* Ru/o-Hf0.5Zr0.5O2/Ru stack in short circuit ((111)-oriented Pca2_1 film, (0001)-oriented metal), 6 cation planes thick, ordered alloy, hcp Ru strained to fit the film, abrupt single-domain model, polarization counted from cubic fluorite, with Mo in place of the metal of the electrode's first plane at its top interface, polarized away from the top interface: LDA on r2SCAN+rVV10 geometries (remark: not checked against measurements) modification-induced shift of the top electron barrier height relative to the unmodified interface -0.57 eV